First-principles data

α-cristobalite SiO2(101) with 4.9 single silanols per nm², reaction O-Hf(C5H5)2Me* + H2O → O-Hf(C5H5)2(OH)* + CH4 (co-reactant's ligand exchange; following O-H* + HfCp2Me2 → O-Hf(C5H5)2Me* + CH4; the grafted Hf is bonded to one O of the surface), 1.63 nm² cell / transition-state theory on r2SCAN+rVV10 (remark: this method missed its lab check on barriers; the saddle may be that of another motion) / log10 of the surface reaction rate constant in s⁻¹, starting from the adsorbed state, at 300 °C 4.2 / log10 of the surface reaction rate constant in s⁻¹, starting from the adsorbed state, at 400 °C 5.5